We ran PET-OMat-S (machine-learned potential) on the neutral Sc_Hf defect in monoclinic Sc3Hf2ZrN6 (C2/m) (36-atom cell, from the pure elements) and found that its defect formation energy is -0.33 eV.

When the neutral Va_Na defect in tetragonal Na2H4AlO4Cl (P4/nmm) (48-atom cell, from the pure elements) is calculated with LDA (remark: doubtful: it includes the strain energy of another functional's geometry), the defect formation energy is 5.52 eV.

When the neutral Al_Ga defect (site 2 of 5) in trigonal ordered Ga0.625Al0.375Se0.5S0.5 (P3m1) (48-atom cell, from the pure elements) is calculated with r2SCAN+D3(BJ), the defect formation energy is -0.32 eV.

We ran r2SCAN on a neutral Cs-on-K antisite in CsKMg2Sb2 (P4mm) (24-atom cell, from the pure elements) and found that its defect formation energy is -0.05 eV.

We ran r2SCAN on the neutral Va_S defect in rhombohedral ordered Hg0.5Zn0.5S0.5Se0.5 (R3m) (28-atom cell, from the pure elements) and found that its defect formation energy is 1.77 eV.

We ran PBEsol on a neutral K interstitial in KHBrI (Pm) (48-atom cell, from the pure elements) and found that its defect formation energy is 0.29 eV.

We ran mBEEF on a neutral Si vacancy in Y3Si2 (P4/mbm) (30-atom cell, Y-rich) (remark: doubtful: it includes the strain energy of another functional's geometry) and found that its defect formation energy is 0.59 eV.

When the neutral B_i defect in cubic ScRhZn4 (F-43m) (24-atom cell, from the pure elements) is calculated with PET-MAD-S 1.6 (machine-learned potential) (remark: doubtful), the defect formation energy is 2.06 eV.

We ran r2SCAN+D3(BJ) on the neutral Hf_Mo defect (site 2 of 2) in hexagonal HfMo2N3 (P6322) (36-atom cell, from the pure elements) and found that its defect formation energy is -2.00 eV.

When the neutral Va_Al defect in monoclinic MgZr3Pt2PdAl2 (Cm) (27-atom cell, from the pure elements) is calculated with r2SCAN+SOC (remark: doubtful: it includes the strain energy of another functional's geometry), the defect formation energy is 2.49 eV.

We ran r2SCAN+D4 on the neutral Va_Cu defect (next to 4 Ag, 2 Al and 6 Cu) in orthorhombic Ag6Cu5Al (Amm2) (36-atom cell, from the pure elements) and found that its defect formation energy is 0.88 eV.

When a neutral Rh-on-Si antisite (5-fold site) in MgLa2Rh4Si3 (P-4m2) (30-atom cell, from the pure elements) is calculated with PET-OMat-S (machine-learned potential), the defect formation energy is 1.98 eV.